Computed values

Pd2HfGa in Fm-3m by DFT-r2SCAN → volume 16.2 Å³ per atom
cyanospinel K2Cd(CN)4 by HSEsol → calculated band gap 7.67 eV
wurtzite GaN by HSE06+D3 → calculated least direct gap 3.38 eV; vs measured: band gap = 3.3 eV (298 K)
tetragonal KO2 in I4/mmm by vdW-DF-cx → lattice constant a 3.879 Å, lattice constant c 6.685 Å; vs measured: a = 4.04, c = 6.704 Å (C11a type, tetragonal)
MnSn2 in I4/mcm by vdW-DF2 (remark: in its own antiferromagnetic order) → magnetic moment 0.00 μB per atom
α-CsCl in Pm-3m, No. 221 by RPBE → electronic permittivity 2.49; vs measured: electronic permittivity = 2.67
alpha-Rh2O3, r²SCAN-relaxed geometry by G0W0@PBE → calculated band gap 1.28 eV; vs measured: band gap = 1.4 eV (I)
C40 NbSi2 by optB88-vdW → lattice constant a 4.840 Å, lattice constant c 6.627 Å; vs measured: a = 4.8, c = 6.59 Å (C40)